{"formula": "YMn6Ga2Sn4", "sg": "P6/mmm", "xc": "r2SCAN", "bare plasma frequency ωpl [eV]": 3.70, "root-mean-square Fermi velocity [×10⁵ m/s]": 4.85, "resistivity–mean free path product (ρλ) [×10⁻¹⁶ Ω m²]": 19.9, "minimum plasma frequency [eV]": 3.29, "max. plasma freq. [eV]": 3.88, "figure of merit ρλ along the optimal transport axis [×10⁻¹⁶ Ω m²]": 17.1}
{"formula": "Sc2Ta4Al3C3", "sg": "C2/c", "xc": "r2SCAN", "bare plasma frequency ωpl [eV]": 2.35, "root-mean-square Fermi velocity [×10⁵ m/s]": 2.35, "resistivity–mean free path product (ρλ) [×10⁻¹⁶ Ω m²]": 23.3, "minimum plasma frequency [eV]": 2.20, "max. plasma freq. [eV]": 2.53, "figure of merit ρλ along the optimal transport axis [×10⁻¹⁶ Ω m²]": 20.2}
{"formula": "BaLa2In3", "sg": "P4/mmm", "xc": "r2SCAN", "bare plasma frequency ωpl [eV]": 3.35, "root-mean-square Fermi velocity [×10⁵ m/s]": 4.30, "resistivity–mean free path product (ρλ) [×10⁻¹⁶ Ω m²]": 26.0, "minimum plasma frequency [eV]": 2.78, "max. plasma freq. [eV]": 3.61, "figure of merit ρλ along the optimal transport axis [×10⁻¹⁶ Ω m²]": 20.8}
{"formula": "LaMgCu2", "sg": "Pmmn", "xc": "r2SCAN", "bare plasma frequency ωpl [eV]": 3.85, "root-mean-square Fermi velocity [×10⁵ m/s]": 3.89, "resistivity–mean free path product (ρλ) [×10⁻¹⁶ Ω m²]": 14.4, "minimum plasma frequency [eV]": 3.01, "max. plasma freq. [eV]": 4.32, "figure of merit ρλ along the optimal transport axis [×10⁻¹⁶ Ω m²]": 12.4}
{"formula": "Li8Hg3", "sg": "R-3m", "xc": "r2SCAN", "bare plasma frequency ωpl [eV]": 5.66, "root-mean-square Fermi velocity [×10⁵ m/s]": 7.70, "resistivity–mean free path product (ρλ) [×10⁻¹⁶ Ω m²]": 12.7, "minimum plasma frequency [eV]": 5.17, "max. plasma freq. [eV]": 5.89, "figure of merit ρλ along the optimal transport axis [×10⁻¹⁶ Ω m²]": 11.5}
{"formula": "MgNiCuIn", "sg": "F-43m", "xc": "r2SCAN", "bare plasma frequency ωpl [eV]": 7.27, "root-mean-square Fermi velocity [×10⁵ m/s]": 9.17, "resistivity–mean free path product (ρλ) [×10⁻¹⁶ Ω m²]": 8.56}
{"formula": "La2Ni4AlGe3", "sg": "P-4m2", "xc": "r2SCAN", "bare plasma frequency ωpl [eV]": 3.85, "root-mean-square Fermi velocity [×10⁵ m/s]": 3.70, "resistivity–mean free path product (ρλ) [×10⁻¹⁶ Ω m²]": 13.4, "minimum plasma frequency [eV]": 2.49, "max. plasma freq. [eV]": 4.37, "figure of merit ρλ along the optimal transport axis [×10⁻¹⁶ Ω m²]": 10.4}
{"formula": "Sr2ZnGa", "sg": "P4/mmm", "xc": "r2SCAN", "bare plasma frequency ωpl [eV]": 4.68, "root-mean-square Fermi velocity [×10⁵ m/s]": 6.16, "resistivity–mean free path product (ρλ) [×10⁻¹⁶ Ω m²]": 15.0, "minimum plasma frequency [eV]": 4.08, "max. plasma freq. [eV]": 4.95, "figure of merit ρλ along the optimal transport axis [×10⁻¹⁶ Ω m²]": 13.8}
{"formula": "SrNi4Sb2", "sg": "R-3m", "xc": "r2SCAN", "bare plasma frequency ωpl [eV]": 3.60, "root-mean-square Fermi velocity [×10⁵ m/s]": 4.19, "resistivity–mean free path product (ρλ) [×10⁻¹⁶ Ω m²]": 16.8, "minimum plasma frequency [eV]": 1.26, "max. plasma freq. [eV]": 4.32, "figure of merit ρλ along the optimal transport axis [×10⁻¹⁶ Ω m²]": 11.7}
{"formula": "BaPdPt2Si2", "sg": "P-3m1", "xc": "r2SCAN", "bare plasma frequency ωpl [eV]": 5.63, "root-mean-square Fermi velocity [×10⁵ m/s]": 7.15, "resistivity–mean free path product (ρλ) [×10⁻¹⁶ Ω m²]": 13.0, "minimum plasma frequency [eV]": 1.62, "max. plasma freq. [eV]": 6.80, "figure of merit ρλ along the optimal transport axis [×10⁻¹⁶ Ω m²]": 9.23}
{"formula": "TiAl2", "sg": "I41/amd", "xc": "r2SCAN", "bare plasma frequency ωpl [eV]": 3.37, "root-mean-square Fermi velocity [×10⁵ m/s]": 4.65, "resistivity–mean free path product (ρλ) [×10⁻¹⁶ Ω m²]": 21.2, "minimum plasma frequency [eV]": 2.70, "max. plasma freq. [eV]": 3.66, "figure of merit ρλ along the optimal transport axis [×10⁻¹⁶ Ω m²]": 17.6}
{"formula": "Sc2RuBi", "sg": "P4/mmm", "xc": "r2SCAN", "bare plasma frequency ωpl [eV]": 4.80, "root-mean-square Fermi velocity [×10⁵ m/s]": 8.40, "resistivity–mean free path product (ρλ) [×10⁻¹⁶ Ω m²]": 19.8, "minimum plasma frequency [eV]": 3.08, "max. plasma freq. [eV]": 5.46, "figure of merit ρλ along the optimal transport axis [×10⁻¹⁶ Ω m²]": 16.5}
{"formula": "La2CoNiSi4", "sg": "Amm2", "xc": "r2SCAN", "bare plasma frequency ωpl [eV]": 2.98, "root-mean-square Fermi velocity [×10⁵ m/s]": 3.61, "resistivity–mean free path product (ρλ) [×10⁻¹⁶ Ω m²]": 21.8, "minimum plasma frequency [eV]": 1.86, "max. plasma freq. [eV]": 3.65, "figure of merit ρλ along the optimal transport axis [×10⁻¹⁶ Ω m²]": 15.0}
{"formula": "Ni3Cu3Zn2", "sg": "Pmmm", "xc": "r2SCAN", "bare plasma frequency ωpl [eV]": 5.21, "root-mean-square Fermi velocity [×10⁵ m/s]": 5.55, "resistivity–mean free path product (ρλ) [×10⁻¹⁶ Ω m²]": 10.6, "minimum plasma frequency [eV]": 4.60, "max. plasma freq. [eV]": 5.60, "figure of merit ρλ along the optimal transport axis [×10⁻¹⁶ Ω m²]": 9.61}
{"formula": "Zr2Ni4GaSb", "sg": "P-3m1", "xc": "r2SCAN", "bare plasma frequency ωpl [eV]": 3.57, "root-mean-square Fermi velocity [×10⁵ m/s]": 3.69, "resistivity–mean free path product (ρλ) [×10⁻¹⁶ Ω m²]": 15.6, "minimum plasma frequency [eV]": 1.82, "max. plasma freq. [eV]": 4.18, "figure of merit ρλ along the optimal transport axis [×10⁻¹⁶ Ω m²]": 12.1}
{"formula": "ScHfCu2Ge2", "sg": "P3m1", "xc": "r2SCAN", "bare plasma frequency ωpl [eV]": 3.08, "root-mean-square Fermi velocity [×10⁵ m/s]": 3.88, "resistivity–mean free path product (ρλ) [×10⁻¹⁶ Ω m²]": 20.8, "minimum plasma frequency [eV]": 2.51, "max. plasma freq. [eV]": 3.32, "figure of merit ρλ along the optimal transport axis [×10⁻¹⁶ Ω m²]": 18.5}